DFT results

crystal  case  functional  remark  initial-state O 1s binding energy relative to the average for oxygen in the defect-free film [eV]  O 1s BE shift (initial state only, same atom, defective minus pristine) [eV]
a-InGaZnO₄ (cooling rate 270 K/ps)  O atom (bonded to 1 In, 1 Ga and 2 Zn; 2.87 Å from the defect) at an O vacancy holding one H (charge -1; as H on metal; the missing O was bonded to 1 In, 1 Ga and 2 Zn; nearest metals Ga at 1.7 Å, Zn at 1.9 Å, In at 2.1 Å, Zn at 2.2 Å and Zn at 3.4 Å)  r2SCAN  not checked against measurements; a learned potential made the glass; metals trap two of the electrons, and in HSE06 such forms are almost never as stable as charge +1; without the cell's charged background, about 0.2 eV higher per unit of positive charge; with the core hole its sign may differ  0.22  -0.14